Computed values

Calculations on a Ga atom (with a share of the trapped electrons; neighbours O at 1.86, 1.88 and 2.12 Å; nearest metal Zn at 2.49 Å; 1.48 Å from the defect) at an O vacancy (charge 0; the missing O was bonded to 1 Ga and 2 Zn; nearest metals Zn at 1.4 Å, Ga at 1.5 Å, Zn at 2.2 Å, Ga at 3.2 Å and Ga at 3.5 Å) in amorphous Ga-Zn oxide (Ga:Zn = 1:2) with r²SCAN ΔSCF (remark: not checked against measurements; a learned potential made the glass) yield a core-level Ga 2p binding-energy shift (relative to its element's mean in the defect-free film) of -0.45 eV.